[HSE06 hybrid DFT] Li10SiP2Se12 in P42mc: cell volume per atom = 22.5 Å^3/atom
[MEAM (force field)] face-centered cubic Pd: elastic Debye temperature θ_D = 279.3 K; vs observed: Debye temperature = 274 K (fcc)
[DFT (PBEsol)] Zr5Cu2In in I4/mmm: enthalpy of formation = -0.20 eV atom⁻¹
[DFT (PBEsol)] Ca₂MgTl₄Al₂ in P1̄, triclinic, P1̄ ordered phase, 67% dissimilar pairs: ρ = 7.281 g/cc, mean nearest-neighbour (NN) spacing = 2.923 Å, lattice constant a = 6.103 Å, b-axis lattice constant = 8.483 Å, c-axis length = 9.284 Å
[DFT (PBEsol)] CeNiAlSi₃ in Cmcm, orthorhombic: lattice constant a = 3.852 Å, b-axis lattice constant = 15.92 Å, c-axis length = 6.205 Å, ρ = 5.412 g/cc, mean nearest-neighbour (NN) spacing = 2.491 Å
[r2SCAN meta-GGA] Ca₂MgMoO₆ in C2/m, monoclinic: theoretical electronic band gap = 2.75 eV
[OFR2] Pd₂SeS₃ in P2₁, monoclinic: density of electronic states g(E) within roughly 0.4 eV on either side of the Fermi level = 0.150 states/eV per atom
[HSE06 hybrid DFT] USb₂ in P4/nmm, tetragonal, ε_[110] = +1%, uniaxial: total magnetic moment per atom = 0.00 μB/atom